DFT results

* the reaction Mo(NH3)Cl* → Mo(NH3)* + Cl* on Mo/N-terminated β-Mo2N(001): harmonic transition-state theory on rev-vdW-DF2 (remark: this method missed its lab check on barriers) log₁₀ of the forward rate constant k_f (s⁻¹) at 200 °C 10.3, log₁₀ of the forward rate constant k_f (s⁻¹) at 300 °C 10.7, log₁₀ of the forward rate constant k_f (s⁻¹) at 400 °C 11.0, log10 k_b (s⁻¹ per site, unit coverages) at 300 °C 11.9
* the aqueous cleavage of the Si-Si bond of SiH2(SiH3)-SiH3 (a cluster model of silicon) by H2F3⁻, 3 further explicit waters, etchant at 1 mol/L, associative path: r2SCAN-D4/SMD//B3LYP-D4 (remark: this method missed its lab check) Gibbs free energy of the reactant complex relative to the separated reactants at 25 °C 28.8 kJ/mol, ΔG_TS1 vs. isolated reactants (Si–F bond making plus 2 H transfers, T = 25 °C) 66.5 kJ/mol, ΔG of the adduct intermediate with respect to the separate reactants at 25 °C 62.2 kJ/mol, Gibbs free energy change from the separate reactants to transition state 2 (Si–Si bond rupture with 2 H transfers) at 25 °C 97.1 kJ/mol, G_rel of the product complex (25 °C, reference: infinitely separated reactants) -46.3 kJ/mol
* bare molybdenum(110), reaction Mo(PhEt)2 → Mo(PhEt)* + PhEt* (Mo(PhEt)2 = bis(ethylbenzene)molybdenum) at a full inhibitor layer of acetylacetone (enol) (bound by Hacac → C5H7O2* + ½ H2; 3.3 per nm²), 1.54 nm² supercell: r2SCAN+rVV10 (remark: not checked against measurements; a structure isn't fully relaxed; from a constrained structure, not a true saddle; its electronic state is in doubt; the inhibitors move aside, over an unknown barrier) apparent barrier (transition state vs. separated reactants) 8.16 eV, activation barrier relative to the adsorbed state 8.91 eV, E_TS(inhibited) − E_TS(uninhibited), each at its best site 11.42 eV
* amorphous In-Ga-Zn-O (In:Ga:Zn = 2:2:1), O atom (neighbours Ga at 1.81 Å (which has 4 O), In at 2.01 Å (5 O), Zn at 2.07 Å (4 O)), defect-free, melt-quenched sample 4, broadened by 1 eV, energy scale aligned to the experimental peak of ZnO: r2SCAN with a full core hole (remark: such values missed their lab check; a learned potential made the glass) O K-edge XANES onset energy at σ = 0.25 Mb 531.32 eV, E_centroid (O K-edge XAS, 528–548 eV) 538.53 eV, position of the 1st of 2 absorption peaks at the O K edge 535.3 eV, O K-edge absorption peak energy (2nd of 2 peaks) 537.7 eV